Calculated properties

When NiMoO3 (space group R-3, #148) (+2% biaxial strain in the (0001) plane, other dimensions held) is calculated with PBEsol+DMFT, the largest screened d-shell local moment in the paramagnetic phase is 1.788 Bohr magnetons and the maximum short-time (τ = 0) d-shell moment is 1.869 Bohr magnetons.

We ran optB88-vdW on Td-tungsten(IV) selenide and found that its E − E_2H is 79.46 meV/atom.

When GaAl3As3Sb (space group R3m, #160) is calculated with PBEsol, the K_0 is 66 GPa.

We ran rigid-ion Morse (force field) on CaZn7O8 (space group P3m1, #156) (+2.25% biaxial strain in the (10-10) plane) and found that its energy difference ΔE with respect to the unstrained lattice is 4.551 meV/atom and its avg. in-plane stress (+ = tension) is 2.672 GPa.

When Ta4C (space group I41/amd) is calculated with PET-OMAD-S (machine-learned potential), the formation energy is -0.1 eV per atom.

We ran LDA on Y2InBiO7 (space group Ama2, #40) (remark: doubtful: it includes the strain energy of another functional's geometry) and found that its formation energy is -2.6 eV per atom.

We ran r²SCAN on CdHg2ZnTeS3 (space group Amm2, #38) and found that its longest S bond length in the first coordination shell is 2.606 Å.

When KTlTe2 (space group I4/mcm, #140) is calculated with r²SCAN, the average volume per atom is 36 Å3/atom.

We ran r2SCAN+SOC on ScTiCu (space group P4/nmm, #129) and found that its average volume per atom is 17 Å3/atom.

We ran r²SCAN on stannite Cu2HgGeS4 (-2.25% uniaxial strain along [110]) and found that its lowest ω_opt(Γ) (< 0 if imaginary) is 42.97 1/cm.

We ran MS-B86bl on Hg2SnGeAs4 (space group I-4, #82) and found that its average volume per atom is 27 Å3/atom.

We ran HSE12 on Ca2CdNSb (space group P4/mmm, #123) and found that its elastic constant C33 is 134.3 GPa, its elastic constant C44 is 56.19 GPa, its Poisson's ratio from the Hill-averaged bulk and shear moduli is 0.206, its polycrystalline longitudinal elastic wave velocity v_l is 5.155 km s⁻¹, its transverse acoustic velocity v_T in polycrystalline form is 3.136 km s⁻¹ and its elastic Debye temperature θ_D is 371.2 K.